Calculated properties

With r2SCAN, we obtain for HfZr2NiRu2Al3 in Amm2 an interband part of Im ε(ω) at a photon energy of 0.5 eV of 60, an interband part of Im ε(ω) at a photon energy of 0.75 eV of 45, an interband part of Im ε(ω) at a photon energy of 1 eV of 32, an interband part of Im ε(ω) at a photon energy of 1.25 eV of 33, an interband part of Im ε(ω) at a photon energy of 1.5 eV of 39 and an interband part of Im ε(ω) at a photon energy of 2 eV of 23.
With r2SCAN, we obtain for the Ba-Ag-Al-Sn compound BaAgAl2Sn in I4mm an interband part of Im ε(ω) at a photon energy of 0.5 eV of 31, an interband part of Im ε(ω) at a photon energy of 0.75 eV of 23, an interband part of Im ε(ω) at a photon energy of 1 eV of 10, an interband part of Im ε(ω) at a photon energy of 1.25 eV of 14, an interband part of Im ε(ω) at a photon energy of 1.5 eV of 16 and an interband part of Im ε(ω) at a photon energy of 2 eV of 29.